Calculated properties

a-MgSiO3, one triplet O2 molecule, at one cell's lowest site, centred 2.73 Å from the nearest atom of the undisturbed glass, closest contact O to Mg 2.68 Å, at rest by r2SCAN+rVV10 (remark: a learned potential made the glass; the search can miss sites where the gas takes an electron or reacts) => net Bader charge on the molecule -0.07 e, spin moment on the molecule normalized to the free-molecule value 0.97, length of the intramolecular bond (r_intra) 1.227 Å, largest shift in position of a host atom 0.08 Å, glass strain energy 0.03 eV